First-principles data

crystal & symmetry & case & functional & remark & result \\
\hline
Zr3Nb3Ir2 & Pmm2 & - & r2SCAN & - & enthalpy of formation -0.47 eV/atom \\
SrCoHgGa2 & P4/mmm & - & PBEsol & - & enthalpy of formation -0.32 eV/atom \\
Ba3In2O6 & I4/mmm & - & HSE06 & - & calculated Eg (direct) 2.818 eV; median optical transition energy E_med 9.214 eV \\
Heusler TiCo2Al & Fm-3m & - & LDA & doubtful & volume per atom 11.6 A^3/atom \\
Ba2IrCuAl4 & Amm2 & +2.4% biaxial strain in the (100) plane & r2SCAN & - & longest Ir bond length in the first coordination shell 2.555 Å; strain perpendicular to the (100) plane -1.389 % \\
AuAgBr5 & C2/m & - & vdW-DF-cx & doubtful: it relaxed to a cell whose proportions differ from the given one's by over 8% & volume per atom 30.8 A^3/atom \\
Ba3HfMn2O9 & P-3m1 & +4.5% shear strain between [0001] and [11-20] & PBEsol & doubtful & hole eff. mass (directional harmonic avg.) 2.489 m0 \\
ordered Ga2Se0.5Te2.5 & Imm2 & - & PBEsol & - & crystal density 6.593 g/cc; average nearest-neighbor distance ⟨dNN⟩ 2.834 Å; unit-cell edge length a 4.043 Å; b-axis length 5.936 Å; unit cell dimension c 20.90 Å; average distance from the Ga site to its 6 nearest neighbors 2.897 Å \\
HgSiS & P3m1 & - & rev-vdW-DF2 & - & volume per atom 23.5 A^3/atom \\
ordered LaAs0.5Sb0.5 & Fd-3m & - & PBEsol & - & volume per atom 30.9 A^3/atom \\
CaMg2Hf9O3 & P-3m1 & - & MACE-MPA-0 (machine-learned potential) & - & volume per atom 18.2 A^3/atom \\
Ca2YSbO6 & Fm-3m & - & GW (G0W0 from r2SCAN) & - & E_onset (α = 10 μm⁻¹) 6.578 eV; reflectance at 589 nm 9.000 %; refractive index n (λ = 589 nm) 1.857; optical extinction coefficient at a wavelength of 589 nm 0.000; refractive index n (λ = 193 nm) 2.504; optical extinction coefficient at a wavelength of 193 nm 0.095 \\
Cu2AgSb & P4/mmm & - & PBEsol & - & electronic density of states near the Fermi level (within about 0.2 eV) 0.296 states/eV per atom; GH 29.77 GPa; Hill Young's modulus EH 82.35 GPa; elastic stiffness coefficient c11 167.3 GPa; elastic stiffness coefficient c12 91.62 GPa; elastic stiffness coefficient c13 97.17 GPa \\
ordered Cd0.8Zn0.2S & R3m & - & r2SCAN & - & volume per atom 24.2 A^3/atom \\
PtTl2F6 & P-3m1 & - & DSH & - & calculated Eg (direct) 5.254 eV \\
CdGa3 & Cmmm & - & r2SCAN & doubtful: it relaxed to a cell whose proportions differ from the given one's by over 8% & volume per atom 19.2 A^3/atom \\